DFT results

NaLiIrCl6 (space group P-31c)
functional: r2SCAN meta-GGA
Ir–Cl nearest-neighbor distance: 2.33 angstrom
Li–Cl nearest-neighbor distance: 2.54 angstrom
Na–Cl nearest-neighbor distance: 2.80 angstrom

TlPuSn2Br8 (space group P2/m, No. 10)
functional: r2SCAN+rVV10
Pu–Br nearest-neighbor distance: 2.87 angstrom
Sn–Br nearest-neighbor distance: 2.88 angstrom
Tl–Br nearest-neighbor distance: 3.21 angstrom

Cs5NbO4F2 (space group Amm2)
functional: r2SCAN+rVV10
Nb–O nearest-neighbor distance: 1.86 angstrom
Cs–F nearest-neighbor distance: 2.89 angstrom
Cs–O nearest-neighbor distance: 2.89 angstrom

CaSb4Te7 (space group P-3m1, No. 164)
functional: r2SCAN+rVV10
Sb–Te nearest-neighbor distance: 2.99 angstrom
Ca–Te nearest-neighbor distance: 3.14 angstrom

TlSrNpBr6 (space group P-31c, No. 163)
functional: r2SCAN+rVV10
Np–Br nearest-neighbor distance: 2.90 angstrom
Sr–Br nearest-neighbor distance: 3.03 angstrom
Tl–Br nearest-neighbor distance: 3.28 angstrom

Ba4ZnNb3O12 (space group Im-3m, No. 229)
functional: r2SCAN meta-GGA
Nb–O nearest-neighbor distance: 1.96 angstrom
Zn–O nearest-neighbor distance: 2.14 angstrom
Ba–O nearest-neighbor distance: 2.90 angstrom

SnS (space group P-1, No. 2)
functional: r2SCAN+rVV10
Sn–S nearest-neighbor distance: 2.58 angstrom

Ca2Au2Sn (space group Immm, No. 71)
functional: r2SCAN meta-GGA
nearest-neighbour spacing d(Au–Au): 2.75 angstrom
Au–Sn nearest-neighbor distance: 2.89 angstrom
Ca–Au nearest-neighbor distance: 3.11 angstrom

GdMoB4 (space group Pbam, No. 55)
functional: r2SCAN meta-GGA
nearest-neighbour spacing d(B–B): 1.76 angstrom
Mo–B nearest-neighbor distance: 2.37 angstrom
Gd–B nearest-neighbor distance: 2.69 angstrom

Nb2Ir2SnSi (space group Pm, No. 6)
functional: r2SCAN meta-GGA
Nb–Ir nearest-neighbor distance: 2.51 angstrom
Ir–Si nearest-neighbor distance: 2.53 angstrom
Ir–Sn nearest-neighbor distance: 2.64 angstrom

C10H16BrCuN4Se2 (space group C2/c)
functional: r2SCAN+rVV10
H–C nearest-neighbor distance: 1.08 angstrom
N–C nearest-neighbor distance: 1.35 angstrom
C–Se nearest-neighbor distance: 1.87 angstrom
Cu–Se nearest-neighbor distance: 2.31 angstrom
Cu–Br nearest-neighbor distance: 2.40 angstrom

PtC8H12S4 (space group P-1)
functional: r2SCAN+rVV10
C–H nearest-neighbor distance: 1.09 angstrom
nearest-neighbour spacing d(C–C): 1.39 angstrom
C–S nearest-neighbor distance: 1.70 angstrom
Pt–S nearest-neighbor distance: 2.25 angstrom

Pd7Ag4Au (space group P-1, No. 2)
functional: r2SCAN meta-GGA
Pd–Ag nearest-neighbor distance: 2.79 angstrom
nearest-neighbour spacing d(Pd–Pd): 2.79 angstrom
nearest-neighbour spacing d(Ag–Ag): 2.80 angstrom
Pd–Au nearest-neighbor distance: 2.80 angstrom

CsRbPuBr6 (space group Cc, No. 9)
functional: r2SCAN+U
Pu–Br nearest-neighbor distance: 2.76 angstrom
Rb–Br nearest-neighbor distance: 3.68 angstrom
Cs–Br nearest-neighbor distance: 3.77 angstrom

Cs2Ac2PaSe6 (space group C2/m, No. 12)
functional: r2SCAN+rVV10
Pa–Se nearest-neighbor distance: 2.88 angstrom
Ac–Se nearest-neighbor distance: 3.10 angstrom
Cs–Se nearest-neighbor distance: 3.63 angstrom

BaPdScS3 (space group Cmcm, No. 63)
functional: r2SCAN meta-GGA
Pd–S nearest-neighbor distance: 2.35 angstrom
Sc–S nearest-neighbor distance: 2.65 angstrom
Ba–S nearest-neighbor distance: 3.13 angstrom